Relaxed structures from a DFT study of Ni on Mo's site beside a vacancy of S in free-standing monolayer 2H-MoS2

They can include metastable forms and reference structures, such as a clean host or a free molecule. Learned potentials proposed many of the starting structures, and made any amorphous part.

A slab (Mo35NiS71, charge -2, net moment 2 μB), relaxed in r2SCAN+rVV10:
107
Lattice="19.0338 0 0 -9.5169 16.4837 0 0 0 19" pbc="T T F"
S 3.174 1.859 7.927
S 15.856 1.86 7.928
S -1.597 4.595 7.94
S 1.596 4.591 7.943
S -6.307 12.783 7.939
S 6.307 12.784 7.941
S 9.516 12.785 7.942
S -7.88 15.518 7.892
S 7.882 15.52 7.895
S -4.718 15.552 7.924
S 4.719 15.553 7.926
S 6.347 1.84 7.977
S 9.516 1.836 7.991
S 12.684 1.839 7.978
S 4.756 4.595 7.99
S 7.928 4.582 8.001
S 11.103 4.581 8.001
S 14.276 4.596 7.989
S -3.171 7.333 7.986
S 0 7.344 7.976
S 3.169 7.332 7.987
S 6.34 7.324 8
S 9.516 7.321 8.003
S 12.692 7.325 7.999
S -4.747 10.062 7.985
S -1.583 10.075 7.982
S 1.582 10.075 7.983
S 4.746 10.062 7.987
S 7.922 10.058 7.985
S 11.11 10.058 7.985
S -3.155 12.81 7.973
S 0 12.817 7.979
S 3.155 12.81 7.974
S -1.575 15.566 7.974
S 1.574 15.566 7.975
S -0.003 1.624 8.241
Ni 9.519 15.923 9.318
Mo 3.238 0.027 9.451
Mo 15.796 0.029 9.454
Mo 7.925 2.744 9.546
Mo 11.106 2.744 9.546
Mo -1.579 2.806 9.461
Mo 1.572 2.799 9.46
Mo 4.745 2.754 9.519
Mo 14.285 2.755 9.518
Mo -3.157 5.506 9.54
Mo -0.002 5.497 9.511
Mo 3.155 5.504 9.542
Mo -4.75 8.242 9.549
Mo -1.585 8.249 9.539
Mo 1.584 8.248 9.54
Mo -6.33 10.985 9.532
Mo -3.165 10.988 9.538
Mo 0 10.992 9.54
Mo 3.164 10.988 9.539
Mo 6.33 10.985 9.534
Mo 9.516 10.983 9.524
Mo -7.889 13.694 9.469
Mo -4.75 13.732 9.509
Mo -1.581 13.736 9.532
Mo 1.58 13.736 9.533
Mo 4.749 13.733 9.511
Mo 7.889 13.695 9.47
Mo -3.169 16.473 9.519
Mo -0.001 16.481 9.538
Mo 3.168 16.474 9.52
Mo 6.338 5.496 9.553
Mo 9.516 5.492 9.557
Mo 12.694 5.496 9.552
Mo 4.749 8.241 9.551
Mo 7.926 8.24 9.552
Mo 11.106 8.24 9.552
S -8.008 15.662 10.887
S 8.011 15.666 10.887
S 3.091 1.835 11.031
S 15.94 1.836 11.032
S 9.517 12.846 11.039
S 6.322 1.821 11.081
S 9.516 1.826 11.098
S 12.71 1.822 11.082
S -1.543 4.555 11.085
S 1.54 4.552 11.083
S 4.739 4.57 11.092
S 7.923 4.571 11.107
S 11.109 4.572 11.106
S 14.293 4.571 11.09
S -3.159 7.325 11.102
S -0.001 7.318 11.082
S 3.158 7.324 11.104
S 6.337 7.327 11.108
S 9.516 7.328 11.108
S 12.696 7.327 11.107
S -4.751 10.079 11.098
S -1.583 10.076 11.097
S 1.582 10.076 11.097
S 4.75 10.079 11.099
S 7.929 10.085 11.091
S 11.105 10.085 11.09
S -6.342 12.835 11.071
S -3.175 12.828 11.082
S -0.001 12.824 11.093
S 3.174 12.828 11.083
S 6.342 12.836 11.073
S -4.776 15.573 11.059
S -1.592 15.568 11.087
S 1.591 15.568 11.088
S 4.775 15.573 11.061

A slab (Mo35NiS71, charge -2, net moment 2 μB), relaxed in r2SCAN+rVV10:
107
Lattice="19.0338 0 0 -9.5169 16.4837 0 0 0 19" pbc="T T F"
S 3.19 1.838 7.94
S 15.847 1.832 7.941
S -7.835 15.512 7.879
S 7.823 15.502 7.874
S 6.351 1.845 7.988
S 9.518 1.838 8.004
S 12.685 1.844 7.988
S -1.602 4.588 7.95
S 1.604 4.584 7.953
S 4.762 4.595 8.002
S 7.932 4.589 8.014
S 11.103 4.588 8.014
S 14.273 4.592 8.001
S -3.172 7.329 8.003
S 0 7.331 7.99
S 3.171 7.328 8.003
S 6.343 7.332 8.017
S 9.517 7.332 8.02
S 12.69 7.331 8.016
S -4.749 10.064 8.005
S -1.584 10.068 8
S 1.581 10.067 8
S 4.746 10.062 8.006
S 7.926 10.073 8.007
S 11.106 10.074 8.008
S -6.315 12.795 7.973
S -3.155 12.806 7.99
S -0.001 12.811 7.995
S 3.151 12.804 7.99
S 6.309 12.789 7.972
S 9.516 12.817 7.974
S 4.709 15.549 7.955
S -4.712 15.552 7.953
S -1.573 15.563 7.988
S 1.572 15.563 7.988
S 0.001 1.61 8.258
Ni 9.504 16.045 9.345
Mo 3.224 0.018 9.472
Mo 15.81 0.008 9.472
Mo -1.574 2.783 9.453
Mo 1.58 2.778 9.456
Mo 4.751 2.756 9.534
Mo 14.286 2.753 9.534
Mo 0 5.483 9.527
Mo 9.516 11.002 9.55
Mo -7.898 13.732 9.501
Mo -4.741 13.731 9.531
Mo -1.58 13.732 9.549
Mo 1.578 13.731 9.549
Mo 4.737 13.728 9.532
Mo 7.892 13.725 9.501
Mo -3.16 16.48 9.533
Mo 3.159 16.48 9.533
Mo 9.516 -0.001 9.55
Mo 7.929 2.749 9.558
Mo 11.106 2.749 9.558
Mo -3.159 5.497 9.554
Mo 3.16 5.497 9.555
Mo 6.341 5.5 9.567
Mo 9.517 5.499 9.572
Mo 12.694 5.499 9.567
Mo -4.75 8.241 9.567
Mo -1.583 8.238 9.555
Mo 1.582 8.238 9.555
Mo 4.748 8.239 9.568
Mo 7.928 8.249 9.571
Mo 11.106 8.249 9.571
Mo -6.33 10.989 9.555
Mo -3.164 10.984 9.557
Mo -0.001 10.984 9.556
Mo 3.161 10.983 9.557
Mo 6.327 10.986 9.555
S 3.102 1.83 11.046
S 15.939 1.827 11.043
S -7.939 15.645 10.981
S 7.929 15.63 10.986
S 6.327 1.827 11.096
S 9.517 1.829 11.11
S 12.709 1.827 11.097
S -1.546 4.531 11.087
S 1.546 4.53 11.087
S 4.742 4.571 11.106
S 7.926 4.576 11.121
S 11.109 4.576 11.121
S 14.293 4.569 11.105
S -3.159 7.316 11.118
S -0.001 7.303 11.098
S 3.158 7.316 11.119
S 6.339 7.33 11.125
S 9.517 7.335 11.126
S 12.695 7.33 11.124
S -4.751 10.078 11.117
S -1.583 10.067 11.114
S 1.58 10.066 11.114
S 4.748 10.076 11.118
S 7.93 10.095 11.113
S 11.103 10.096 11.113
S -6.342 12.841 11.09
S -3.169 12.824 11.103
S -0.002 12.819 11.109
S 3.166 12.822 11.104
S 6.336 12.836 11.091
S 9.516 12.872 11.065
S -4.763 15.579 11.068
S -1.589 15.568 11.101
S 1.587 15.567 11.101
S 4.759 15.576 11.068

A slab (Mo35NiS71, charge -2, net moment 4 μB), relaxed in r2SCAN+rVV10:
107
Lattice="19.0338 0 0 -9.5169 16.4837 0 0 0 19" pbc="T T F"
S 3.172 1.841 7.944
S 15.87 1.837 7.946
S -1.592 4.623 7.928
S 1.602 4.592 7.948
S -7.849 15.521 7.871
S 7.84 15.512 7.878
S 6.347 1.84 7.998
S 9.516 1.836 8.017
S 12.684 1.834 7.998
S 4.759 4.587 8.008
S 7.93 4.582 8.023
S 11.103 4.58 8.021
S 14.277 4.585 8.002
S -3.175 7.34 7.999
S 3.173 7.329 8.007
S 6.342 7.325 8.021
S 9.516 7.324 8.023
S 12.69 7.326 8.016
S 0.004 7.351 7.987
S -4.752 10.07 8.004
S -1.584 10.079 8.001
S 1.584 10.077 8.005
S 4.747 10.062 8.01
S 7.924 10.065 8.006
S 11.107 10.066 8.004
S -6.32 12.798 7.97
S -3.157 12.812 7.994
S -0.001 12.818 8.004
S 3.152 12.808 7.999
S 6.311 12.79 7.973
S 9.515 12.807 7.961
S 4.712 15.548 7.967
S -4.715 15.554 7.955
S -1.574 15.565 7.999
S 1.573 15.564 8.003
S -0.006 1.701 8.118
Ni 9.502 16.198 9.297
Mo 3.207 0.003 9.47
Mo 4.742 2.747 9.538
Mo 14.291 2.741 9.532
Mo -1.562 2.839 9.454
Mo 1.552 2.789 9.452
Mo -3.156 5.503 9.544
Mo 0.001 5.499 9.516
Mo 9.517 10.996 9.544
Mo -7.917 13.732 9.488
Mo -4.749 13.735 9.532
Mo 4.742 13.727 9.539
Mo 7.91 13.721 9.493
Mo -3.166 16.48 9.542
Mo 3.162 16.478 9.548
Mo 6.313 16.464 9.484
Mo 7.925 2.746 9.569
Mo 11.11 2.744 9.569
Mo 3.155 5.494 9.555
Mo 6.338 5.495 9.574
Mo 9.518 5.494 9.579
Mo 12.698 5.494 9.568
Mo -4.753 8.245 9.565
Mo -1.585 8.248 9.552
Mo 1.586 8.247 9.557
Mo 4.75 8.238 9.572
Mo 7.928 8.244 9.573
Mo 11.106 8.244 9.57
Mo -6.335 10.992 9.552
Mo -3.167 10.99 9.558
Mo -0.002 10.99 9.562
Mo 3.164 10.986 9.564
Mo 6.332 10.986 9.556
Mo -1.584 13.735 9.557
Mo 1.579 13.733 9.56
Mo -0.002 16.481 9.564
S 3.07 1.831 11.04
S 15.975 1.824 11.03
S 7.969 15.637 10.973
S -7.98 15.662 10.956
S 6.317 1.824 11.106
S 9.517 1.828 11.122
S 12.719 1.826 11.107
S 1.53 4.536 11.086
S -1.536 4.562 11.092
S 4.734 4.564 11.109
S 7.924 4.574 11.129
S 11.114 4.574 11.126
S 14.302 4.563 11.101
S -3.161 7.321 11.112
S -0.001 7.315 11.094
S 3.156 7.315 11.12
S 6.339 7.327 11.129
S 9.519 7.332 11.129
S 12.697 7.327 11.123
S -4.756 10.082 11.116
S -1.586 10.072 11.115
S 1.581 10.071 11.119
S 4.752 10.077 11.121
S 7.933 10.092 11.112
S 11.103 10.093 11.11
S -6.357 12.848 11.083
S -3.178 12.826 11.106
S -0.004 12.82 11.118
S 3.171 12.822 11.112
S 6.35 12.838 11.088
S 9.518 12.865 11.061
S -4.776 15.577 11.073
S -1.594 15.567 11.112
S 1.588 15.566 11.115
S 4.767 15.568 11.082

A slab (Mo35NiS71, charge -2, net moment 2 μB), relaxed in r2SCAN+rVV10:
107
Lattice="19.0338 0 0 -9.5169 16.4837 0 0 0 19" pbc="T T F"
S 7.741 15.48 7.774
S 15.84 1.862 7.944
S 12.668 1.843 8.03
S -1.593 4.576 8.013
S 1.595 4.573 8.027
S 14.268 4.602 8.047
S 3.14 12.798 8.038
S 6.315 12.793 7.999
S 9.548 12.835 8.02
S 4.681 15.547 7.967
S 1.556 15.559 8.047
S 3.181 1.812 8.069
S 6.34 1.833 8.086
S 9.504 1.835 8.074
S 4.755 4.576 8.089
S 7.924 4.583 8.088
S 11.095 4.591 8.073
S -3.172 7.327 8.069
S -0.003 7.325 8.065
S 3.169 7.32 8.077
S 6.34 7.327 8.084
S 9.515 7.335 8.083
S 12.688 7.338 8.079
S -4.75 10.071 8.085
S -1.588 10.068 8.078
S 1.576 10.062 8.071
S 4.747 10.063 8.065
S 7.931 10.077 8.061
S 11.113 10.082 8.077
S -6.312 12.814 8.074
S -3.165 12.812 8.088
S -0.012 12.809 8.071
S -7.956 15.566 8.135
S -4.75 15.559 8.088
S -1.59 15.561 8.078
S -0.005 1.646 8.205
Mo 15.837 0.02 9.419
Mo -1.585 2.745 9.498
Mo 7.924 13.776 9.474
Mo 4.751 2.747 9.639
Mo 7.927 2.748 9.64
Mo 11.103 2.749 9.614
Mo 14.278 2.749 9.564
Mo 1.56 2.769 9.556
Mo -3.159 5.484 9.608
Mo -0.004 5.471 9.597
Mo 3.156 5.487 9.63
Mo 6.338 5.499 9.642
Mo 9.515 5.501 9.637
Mo 12.691 5.499 9.622
Mo -4.751 8.236 9.635
Mo -1.586 8.232 9.627
Mo 1.581 8.234 9.627
Mo 4.749 8.243 9.634
Mo 7.927 8.254 9.632
Mo 11.103 8.253 9.635
Mo -6.332 10.992 9.639
Mo -3.165 10.981 9.642
Mo -0.001 10.981 9.631
Mo 3.163 10.986 9.617
Mo 6.334 10.999 9.602
Mo 9.512 11.014 9.607
Mo -7.903 13.716 9.615
Mo -4.742 13.73 9.646
Mo -1.58 13.73 9.637
Mo 1.58 13.731 9.611
Mo 4.742 13.737 9.552
Mo -3.161 16.48 9.64
Mo 0 16.48 9.624
Mo 3.157 16.48 9.575
Mo -6.315 16.474 9.657
Ni 0.45 0.201 9.763
S 8.119 15.775 10.828
S 12.714 1.822 11.139
S 15.922 1.799 11.061
S -1.553 4.496 11.14
S 6.373 12.891 11.095
S 9.47 12.892 11.12
S 4.813 15.593 11.067
S 6.337 1.831 11.195
S 9.528 1.83 11.18
S 3.104 1.851 11.172
S 1.535 4.529 11.169
S 4.742 4.579 11.191
S 7.929 4.582 11.194
S 11.112 4.575 11.179
S 14.291 4.554 11.15
S -3.161 7.298 11.182
S -0.004 7.294 11.169
S 3.159 7.317 11.188
S 6.34 7.339 11.191
S 9.514 7.339 11.189
S 12.691 7.325 11.186
S -4.753 10.064 11.195
S -1.579 10.058 11.191
S 1.588 10.067 11.182
S 4.758 10.093 11.175
S 7.925 10.108 11.168
S 11.088 10.098 11.18
S -6.339 12.82 11.2
S -3.158 12.811 11.2
S 0.013 12.816 11.184
S 3.188 12.834 11.153
S -7.876 15.595 11.226
S -4.728 15.564 11.203
S -1.571 15.565 11.191
S 1.606 15.567 11.161

A slab (Mo35NiS71, charge -2, net moment 4 μB), relaxed in r2SCAN+rVV10:
107
Lattice="19.0338 0 0 -9.5169 16.4837 0 0 0 19" pbc="T T F"
S 15.853 1.822 7.915
S 3.237 1.857 7.915
S 1.594 4.63 7.922
S -1.587 4.667 7.906
S -6.323 12.803 7.948
S 6.297 12.772 7.94
S 9.518 12.787 7.942
S 4.691 15.527 7.925
S 7.854 15.501 7.896
S -7.911 15.553 7.916
S -4.72 15.557 7.933
S 6.374 1.833 7.977
S 9.524 1.83 7.99
S 12.68 1.828 7.971
S 4.769 4.597 7.986
S 7.939 4.579 7.996
S 11.107 4.577 7.995
S 14.277 4.587 7.98
S 3.174 7.349 7.974
S 6.346 7.326 7.993
S 9.52 7.322 7.998
S 12.692 7.327 7.994
S -3.179 7.356 7.979
S 0.001 7.352 7.98
S -4.756 10.077 7.986
S -1.588 10.083 7.984
S 1.575 10.08 7.982
S 4.743 10.063 7.983
S 7.924 10.058 7.983
S 11.109 10.063 7.984
S -3.162 12.816 7.977
S -0.008 12.818 7.982
S 3.141 12.801 7.972
S -1.575 15.563 7.977
S 1.566 15.56 7.977
S 0.004 1.634 8.378
Ni 9.467 15.943 9.33
Mo -1.639 2.876 9.428
Mo 3.242 0.041 9.465
Mo 4.781 2.745 9.521
Mo 7.942 2.744 9.546
Mo 11.112 2.739 9.543
Mo 14.28 2.733 9.509
Mo 1.714 2.818 9.458
Mo -3.167 5.526 9.524
Mo 0.005 5.508 9.513
Mo 3.164 5.527 9.523
Mo 6.35 5.498 9.546
Mo 12.697 5.493 9.544
Mo 4.753 8.245 9.544
Mo 7.93 8.241 9.547
Mo 11.108 8.241 9.548
Mo -4.758 8.253 9.546
Mo -1.589 8.259 9.539
Mo 1.588 8.257 9.537
Mo -6.34 10.997 9.535
Mo -3.171 10.995 9.541
Mo -0.006 10.994 9.543
Mo 3.159 10.985 9.539
Mo 6.327 10.978 9.531
Mo 9.515 10.983 9.524
Mo -7.909 13.717 9.478
Mo -4.755 13.739 9.515
Mo -1.585 13.737 9.537
Mo 1.574 13.731 9.536
Mo 4.731 13.716 9.512
Mo 7.884 13.679 9.471
Mo 6.26 16.438 9.461
Mo -3.161 16.473 9.524
Mo -0.002 16.478 9.541
Mo 3.158 16.471 9.522
Mo 9.523 5.492 9.552
S 7.972 15.626 10.91
S -8.039 15.702 10.884
S 15.95 1.802 11.018
S 9.512 12.842 11.043
S 3.151 1.82 11.067
S 6.348 1.821 11.088
S 9.526 1.825 11.1
S 12.713 1.819 11.082
S -1.564 4.581 11.078
S 1.582 4.563 11.073
S 4.748 4.58 11.077
S 7.932 4.575 11.103
S 11.116 4.571 11.101
S 14.298 4.562 11.075
S -3.169 7.337 11.096
S 0.002 7.327 11.08
S 3.165 7.333 11.098
S 6.342 7.327 11.102
S 9.52 7.327 11.104
S 12.696 7.324 11.102
S -4.761 10.088 11.099
S -1.589 10.081 11.101
S 1.578 10.077 11.1
S 4.749 10.074 11.098
S 7.928 10.082 11.089
S 11.102 10.086 11.09
S -3.181 12.832 11.087
S -0.007 12.823 11.098
S 3.162 12.816 11.088
S 6.332 12.822 11.072
S -6.356 12.851 11.074
S 4.746 15.545 11.071
S -4.773 15.573 11.065
S -1.591 15.566 11.094
S 1.584 15.563 11.092

A slab (Mo35NiS71, charge -2, net moment 6 μB), relaxed in r2SCAN+rVV10:
107
Lattice="19.0338 0 0 -9.5169 16.4837 0 0 0 19" pbc="T T F"
S 3.198 1.826 7.935
S 15.834 1.827 7.935
S -1.591 4.652 7.927
S 1.589 4.652 7.927
S -7.835 15.513 7.88
S 7.835 15.513 7.88
S 6.36 1.829 7.993
S 9.516 1.83 8.011
S 12.672 1.829 7.993
S 4.761 4.586 7.998
S 7.932 4.578 8.011
S 11.1 4.578 8.011
S 14.271 4.586 7.998
S 6.344 7.327 8.008
S 9.516 7.324 8.011
S 12.689 7.327 8.008
S -3.178 7.35 7.993
S -0.001 7.355 7.995
S 3.176 7.35 7.993
S -4.75 10.072 8.001
S -1.583 10.082 8.002
S 1.581 10.081 8.002
S 4.748 10.072 8.001
S 7.925 10.067 7.997
S 11.108 10.067 7.997
S -6.314 12.793 7.97
S -3.152 12.809 7.995
S -0.001 12.818 8.004
S 3.151 12.809 7.995
S 6.313 12.793 7.97
S 9.516 12.806 7.96
S -4.71 15.546 7.969
S 4.71 15.547 7.97
S -1.573 15.561 8.001
S 1.572 15.561 8.001
S -0.001 1.706 8.258
Ni 9.517 16.129 9.305
Mo 4.762 2.734 9.533
Mo 14.27 2.734 9.533
Mo 1.661 2.846 9.455
Mo 17.371 2.846 9.456
Mo -3.167 5.519 9.537
Mo -0.001 5.51 9.526
Mo 3.166 5.519 9.537
Mo -6.334 10.987 9.549
Mo 6.333 10.987 9.549
Mo 9.516 10.993 9.538
Mo -7.91 13.721 9.493
Mo -4.741 13.724 9.537
Mo 4.74 13.724 9.537
Mo 7.909 13.721 9.493
Mo -6.306 16.458 9.494
Mo -3.158 16.478 9.548
Mo 3.156 16.478 9.548
Mo 6.305 16.459 9.495
Mo 7.929 2.743 9.563
Mo 11.103 2.743 9.563
Mo 6.342 5.495 9.559
Mo 9.516 5.494 9.567
Mo 12.69 5.495 9.56
Mo -4.757 8.248 9.56
Mo 4.755 8.248 9.56
Mo 7.928 8.244 9.561
Mo 11.104 8.244 9.561
Mo -1.589 8.256 9.555
Mo 1.587 8.255 9.555
Mo -3.166 10.989 9.559
Mo -0.001 10.992 9.563
Mo 3.164 10.989 9.559
Mo -1.581 13.732 9.56
Mo 1.58 13.732 9.56
Mo -0.001 16.479 9.563
S -7.961 15.629 10.981
S 7.962 15.63 10.98
S 3.104 1.806 11.054
S 6.329 1.826 11.107
S 9.516 1.828 11.119
S 12.703 1.826 11.108
S 15.927 1.806 11.055
S -1.572 4.573 11.088
S 1.571 4.572 11.088
S 4.74 4.567 11.092
S 7.924 4.577 11.118
S 11.108 4.577 11.118
S 14.292 4.568 11.092
S -3.169 7.331 11.111
S -0.001 7.327 11.098
S 3.168 7.33 11.111
S 6.341 7.327 11.116
S 9.516 7.331 11.117
S 12.691 7.327 11.116
S -4.758 10.08 11.115
S -1.585 10.076 11.119
S 1.584 10.076 11.119
S 4.756 10.08 11.115
S 7.932 10.088 11.104
S 11.1 10.088 11.104
S -6.351 12.835 11.085
S -3.172 12.82 11.111
S -0.001 12.82 11.12
S 3.171 12.82 11.112
S 6.35 12.835 11.085
S 9.516 12.855 11.059
S -4.759 15.56 11.084
S -1.588 15.565 11.116
S 1.587 15.565 11.116
S 4.758 15.56 11.084

A slab (Mo35NiS71, charge -2, net moment 2 μB), relaxed in HSE06:
107
Lattice="18.902 0 0 -9.451 16.3696 0 0 0 19" pbc="T T F"
S 3.163 1.831 7.923
S 15.71 1.849 7.924
S -1.589 4.59 7.923
S 1.591 4.566 7.947
S -6.259 12.69 7.948
S -7.81 15.4 7.899
S -4.668 15.433 7.927
S 4.692 15.449 7.946
S 7.848 15.431 7.926
S 6.305 1.825 7.98
S 9.446 1.821 7.995
S 12.58 1.822 7.983
S 4.724 4.563 7.994
S 7.872 4.552 8.005
S 11.02 4.551 8.003
S 14.168 4.568 7.989
S -3.151 7.294 7.983
S 0.003 7.29 7.985
S 3.15 7.282 7.998
S 6.296 7.276 8.008
S 9.447 7.274 8.009
S 12.6 7.279 8.001
S -4.712 9.994 7.99
S -1.566 10.006 7.988
S 1.576 10.004 7.994
S 4.716 9.994 8
S 7.868 9.992 7.998
S 11.032 9.992 7.993
S -3.126 12.717 7.978
S 0.006 12.726 7.988
S 3.139 12.722 7.988
S 6.269 12.702 7.958
S 9.449 12.702 7.961
S -1.557 15.454 7.979
S 1.566 15.455 7.983
S -0.011 1.652 8.228
Ni 9.478 15.836 9.338
Mo 3.229 0.008 9.444
Mo 1.57 2.767 9.434
Mo 17.264 2.804 9.449
Mo 15.691 0.046 9.465
Mo 4.716 2.731 9.514
Mo 7.869 2.726 9.541
Mo 11.02 2.727 9.542
Mo 14.166 2.736 9.513
Mo -3.141 5.48 9.524
Mo -0.009 5.454 9.508
Mo 3.137 5.465 9.54
Mo 12.599 5.463 9.544
Mo -4.719 8.187 9.543
Mo -1.574 8.192 9.534
Mo 1.575 8.189 9.542
Mo 11.028 8.185 9.549
Mo -6.283 10.906 9.532
Mo -3.139 10.909 9.536
Mo 0.003 10.913 9.541
Mo 3.145 10.911 9.544
Mo 6.288 10.912 9.54
Mo 9.452 10.907 9.529
Mo -7.826 13.591 9.476
Mo -4.708 13.63 9.508
Mo -1.566 13.638 9.532
Mo 1.572 13.64 9.536
Mo 4.72 13.639 9.518
Mo 7.838 13.604 9.484
Mo -3.139 16.358 9.514
Mo 0.001 16.366 9.536
Mo 3.142 16.361 9.522
Mo 6.294 5.458 9.551
Mo 9.447 5.456 9.553
Mo 4.718 8.184 9.554
Mo 7.871 8.184 9.553
S -7.923 15.533 10.9
S 7.966 15.568 10.894
S 3.078 1.816 11.016
S 15.796 1.825 11.033
S 9.456 12.756 11.037
S -4.729 15.459 11.049
S 6.279 1.808 11.068
S 9.445 1.814 11.087
S 12.609 1.813 11.073
S -1.555 4.53 11.068
S 1.531 4.508 11.058
S 4.707 4.534 11.08
S 7.868 4.54 11.095
S 11.029 4.543 11.093
S 14.189 4.548 11.071
S -3.14 7.277 11.087
S -0.003 7.261 11.071
S 3.137 7.27 11.097
S 6.294 7.274 11.101
S 9.451 7.278 11.098
S 12.607 7.278 11.094
S -4.715 10.006 11.088
S -1.57 10.003 11.088
S 1.572 10.004 11.092
S 4.72 10.008 11.095
S 7.876 10.015 11.087
S 11.031 10.014 11.083
S -6.287 12.739 11.066
S -3.146 12.734 11.074
S 0.002 12.733 11.086
S 3.154 12.74 11.08
S 6.299 12.749 11.074
S -1.577 15.458 11.077
S 1.579 15.46 11.082
S 4.742 15.47 11.056

A slab (Mo35NiS71, charge -2, net moment 2 μB), relaxed in HSE06:
107
Lattice="18.902 0 0 -9.451 16.3696 0 0 0 19" pbc="T T F"
S 3.18 1.822 7.947
S 15.724 1.82 7.947
S -7.757 15.397 7.878
S 7.752 15.393 7.877
S 6.312 1.831 7.996
S 9.451 1.825 8.013
S 12.59 1.831 7.996
S -1.598 4.565 7.958
S 1.6 4.563 7.96
S 4.733 4.566 8.01
S 7.878 4.559 8.024
S 11.024 4.559 8.024
S 14.17 4.565 8.01
S -3.152 7.281 8.017
S 0 7.281 8.004
S 3.152 7.28 8.017
S 6.301 7.284 8.029
S 9.451 7.284 8.033
S 12.601 7.284 8.029
S -4.715 9.994 8.02
S -1.572 9.997 8.015
S 1.571 9.996 8.015
S 4.714 9.993 8.02
S 7.872 10.004 8.022
S 11.03 10.004 8.022
S -6.269 12.702 7.987
S -3.131 12.713 8.003
S -0.001 12.719 8.008
S 3.129 12.713 8.003
S 6.267 12.7 7.987
S 9.451 12.727 7.99
S -4.667 15.438 7.963
S 4.666 15.437 7.964
S -1.559 15.452 7.998
S 1.558 15.451 7.998
S 0.001 1.648 8.221
Ni 9.446 15.968 9.34
Mo -1.576 2.767 9.446
Mo 1.579 2.764 9.447
Mo 3.213 0.013 9.469
Mo 15.688 0.008 9.469
Mo 4.724 2.738 9.533
Mo 14.179 2.736 9.532
Mo 0 5.445 9.53
Mo -7.842 13.628 9.507
Mo -4.704 13.634 9.536
Mo 4.702 13.632 9.536
Mo 7.84 13.625 9.507
Mo -3.132 16.365 9.534
Mo 3.131 16.365 9.534
Mo 7.876 2.732 9.559
Mo 11.027 2.731 9.559
Mo -3.142 5.46 9.557
Mo 3.142 5.46 9.557
Mo 6.299 5.463 9.57
Mo 9.451 5.463 9.575
Mo 12.603 5.463 9.569
Mo -4.718 8.184 9.573
Mo -1.572 8.18 9.561
Mo 1.572 8.18 9.562
Mo 4.717 8.183 9.574
Mo 7.874 8.192 9.577
Mo 11.028 8.192 9.576
Mo -6.284 10.911 9.562
Mo -3.14 10.906 9.564
Mo -0.001 10.906 9.563
Mo 3.139 10.906 9.564
Mo 6.283 10.91 9.562
Mo 9.451 10.925 9.557
Mo -1.568 13.635 9.553
Mo 1.567 13.635 9.554
Mo 0 16.367 9.553
S 3.092 1.816 11.034
S 15.813 1.816 11.033
S -7.865 15.534 10.982
S 7.86 15.528 10.984
S 6.286 1.815 11.088
S 9.451 1.817 11.103
S 12.617 1.815 11.088
S -1.54 4.498 11.078
S 1.541 4.498 11.078
S 4.713 4.539 11.099
S 7.872 4.545 11.115
S 11.031 4.545 11.115
S 14.19 4.538 11.098
S 0 7.248 11.095
S -3.138 7.264 11.115
S 3.138 7.264 11.116
S 6.296 7.279 11.122
S 9.451 7.283 11.123
S 12.606 7.279 11.121
S -4.717 10.007 11.117
S -1.571 9.995 11.113
S 1.569 9.995 11.113
S 4.716 10.006 11.117
S 7.875 10.025 11.111
S 11.027 10.025 11.111
S -3.146 12.734 11.101
S -0.001 12.729 11.107
S 3.144 12.733 11.101
S 6.293 12.748 11.088
S -6.295 12.75 11.088
S 9.451 12.783 11.064
S -4.722 15.471 11.061
S -1.576 15.459 11.096
S 1.575 15.459 11.097
S 4.721 15.469 11.061
